DFT (PBE) run on β-brass (CuZn) (Pm-3m) finished: density = 8.180 g/cm³, mean distance to the nearest neighbour = 2.571 Å, lattice constant a = 2.969 Å, mean distance from the Cu site to its 8 nearest neighbours = 2.571 Å [measured: density = 8.32 g/cm³ (zhanghengite, calculated from X-ray cell), a = 2.945 Å (CsCl type)]
DFT (PBE) run on ordered Ba0.5Sr0.5TiO3 (No. 123) finished: density = 5.494 g/cm³, mean distance to the nearest neighbour = 2.152 Å, lattice constant a = 5.629 Å, lattice constant c = 3.975 Å, mean distance from the Ti site to its 6 nearest neighbours = 1.989 Å
DFT (PBE) run on ordered In0.5Ga0.5BN2 (No. 156) finished: density = 5.611 g/cm³, mean distance to the nearest neighbour = 1.688 Å, lattice constant a = 2.984 Å, lattice constant c = 10.06 Å, mean distance from the B site to its 4 nearest neighbours = 1.724 Å
DFT (PBEsol) run on In4GaAs5 (R3m) finished: density = 5.537 g/cm³, mean distance to the nearest neighbour = 2.578 Å, lattice constant a = 4.247 Å, lattice constant c = 52.06 Å, mean distance from the As site to its 4 nearest neighbours = 2.602 Å